Simulation summary

## Co₂Hf₂InIr₂Zn [P-4m2]
r²SCAN results
reflectance at 589 nm: 48.83 %
refractive index at 589 nm: 4.245
extinction coefficient at 589 nm: 2.382
refractive index at 193 nm: 1.717

## YLuLa₂O₆ (yttrium lutetium lanthanum oxide) [P-3m1]
HSE06+BSE results
reflectance at 589 nm: 11.90 %
refractive index at 589 nm: 2.054

## Ti-Ni-Al compound TiNi₆Al [Pmm2]
PBEsol results
reflectance at 589 nm: 60.99 %
refractive index at 589 nm: 3.482
extinction coefficient at 589 nm: 3.952
refractive index at 193 nm: 1.345
extinction coefficient at 193 nm: 1.938

## LaCuO₃ (lanthanum copper oxide) [R-3c], uniaxial strain ∥ [0001]: -2%
r²SCAN results
reflectance at 589 nm: 42.24 %
refractive index at 589 nm: 1.269
extinction coefficient at 589 nm: 1.908
refractive index at 193 nm: 2.078
extinction coefficient at 193 nm: 1.024

## Ti2Co4InAl [P4/mmm]
r²SCAN results
remark: doubtful
reflectance at 589 nm: 54.78 %
refractive index at 193 nm: 1.723
extinction coefficient at 193 nm: 1.988

## PdCu₅P (palladium copper phosphide) [P4/mmm]
r²SCAN results
reflectance at 589 nm: 63.94 %
refractive index at 589 nm: 2.184
extinction coefficient at 589 nm: 3.753
refractive index at 193 nm: 1.370
extinction coefficient at 193 nm: 1.558

## Sn6S2PoTe3 [C2/m], +2.25% uniaxial strain along [010], other dimensions held
PBEsol results
reflectance at 589 nm: 72.45 %
refractive index at 589 nm: 3.555
extinction coefficient at 589 nm: 5.556
refractive index at 193 nm: 1.288
extinction coefficient at 193 nm: 1.891

## Ag3GeS4 [Pmn21], +2% uniaxial strain along [001]
MS2 results
reflectance at 589 nm: 14.12 %
refractive index at 589 nm: 2.184
extinction coefficient at 589 nm: 0.183
refractive index at 193 nm: 2.206
extinction coefficient at 193 nm: 1.375

## ordered NbMo₀.₅W₀.₅Se₄ [Pm]
r2SCAN+D3(BJ) results
reflectance at 589 nm: 35.63 %
refractive index at 589 nm: 3.842
refractive index at 193 nm: 1.782
extinction coefficient at 193 nm: 2.256

## SnBiTe₃ (tin bismuth telluride) [P2₁/m]
TPSS results
reflectance at 589 nm: 54.87 %
refractive index at 589 nm: 5.037
extinction coefficient at 589 nm: 2.863
refractive index at 193 nm: 0.814
extinction coefficient at 193 nm: 1.796

## Hf-Ni-Zn-Ga compound Hf₂Ni₄ZnGa [P-3m1], uniaxial strain ∥ [1-100]: +0.8%
r²SCAN results
reflectance at 589 nm: 47.17 %
refractive index at 589 nm: 2.614
extinction coefficient at 589 nm: 2.595
refractive index at 193 nm: 1.401
extinction coefficient at 193 nm: 2.230

## WSn4C5 [P3m1]
PBEsol results
reflectance at 589 nm: 33.04 %
refractive index at 589 nm: 3.353
extinction coefficient at 589 nm: 1.040
refractive index at 193 nm: 2.139
extinction coefficient at 193 nm: 2.339

## BiS₃Sb₂ScTe₃ [Pm]
r2SCAN+D3(BJ) results
reflectance at 589 nm: 51.49 %
refractive index at 589 nm: 5.029
refractive index at 193 nm: 0.987
extinction coefficient at 193 nm: 1.665

## C₂FeN₃Ti₄ [R3m]
r²SCAN results
reflectance at 589 nm: 48.89 %
refractive index at 589 nm: 3.295
extinction coefficient at 589 nm: 2.710
refractive index at 193 nm: 1.974
extinction coefficient at 193 nm: 2.063

## B2 NiTi [Pm-3m], under 16 GPa
r2SCAN-L results
reflectance at 589 nm: 29.97 %
refractive index at 589 nm: 2.772
extinction coefficient at 589 nm: 1.266
refractive index at 193 nm: 0.729
extinction coefficient at 193 nm: 2.198

## Ca-Pd-In compound CaPdIn₆ [P4/mmm]
PBEsol results
reflectance at 589 nm: 71.58 %
refractive index at 589 nm: 3.125
extinction coefficient at 589 nm: 5.193
refractive index at 193 nm: 0.510
extinction coefficient at 193 nm: 1.808

## V2Al [Cmcm]
r²SCAN results
remark: doubtful: two programs disagree under PBEsol
reflectance at 589 nm: 55.48 %
extinction coefficient at 589 nm: 3.344

## TaCoNi2 [Amm2], -1.5% biaxial strain in the (001) plane
PBEsol results
reflectance at 589 nm: 62.21 %
refractive index at 589 nm: 4.659
extinction coefficient at 589 nm: 4.159
refractive index at 193 nm: 1.216
extinction coefficient at 193 nm: 2.599

## NbCo₂Ge (niobium cobalt germanide) [Fm-3m]
r²SCAN results
reflectance at 589 nm: 52.62 %
refractive index at 589 nm: 5.987
extinction coefficient at 589 nm: 1.314
refractive index at 193 nm: 1.761
extinction coefficient at 193 nm: 2.652

## ordered In₀.₅Al₁.₅NP [Cmm2]
PBEsol results
reflectance at 589 nm: 26.38 %
refractive index at 589 nm: 3.049
extinction coefficient at 589 nm: 0.413
refractive index at 193 nm: 2.220
extinction coefficient at 193 nm: 2.319

## BiP₃Y₄ [Pm-3m]
MS2 results
reflectance at 589 nm: 36.38 %
refractive index at 589 nm: 3.155
extinction coefficient at 589 nm: 1.604
refractive index at 193 nm: 1.671
extinction coefficient at 193 nm: 1.976

## O₂S₂Sr₂Zr [I4/mmm]
HSE06+BSE results
reflectance at 589 nm: 17.19 %
refractive index at 589 nm: 2.417

## Sr₂NiTaO₆ (strontium nickel tantalum oxide) [Fm-3m]
TASK results
reflectance at 589 nm: 6.484 %
refractive index at 589 nm: 1.634
extinction coefficient at 589 nm: 0.226
refractive index at 193 nm: 2.206
extinction coefficient at 193 nm: 1.228

## Pt-Ni-Cu compound Pt₄NiCu₅ [P4/mmm], +2% biaxial strain parallel to (001), zero out-of-plane strain
PBEsol results
reflectance at 589 nm: 62.04 %
refractive index at 589 nm: 2.262
extinction coefficient at 589 nm: 3.633
refractive index at 193 nm: 1.470
extinction coefficient at 193 nm: 1.595